Simulation summary

interstitial H near the interface of Al2O3 on In-terminated InAs(001), 7.1 Å into the InAs from interface 1, the upper cation-terminated (001) face of InAs against Al2O3, bonded to 1 As at charge +1, bonded to 1 In at charge -1 / HISS (remark: one site in one model; one charge is only metastable; the same calculation in HSE06 missed its lab check) / Fermi level position above the InAs VBM where the stable charge state changes between +1 and 0 1.57 eV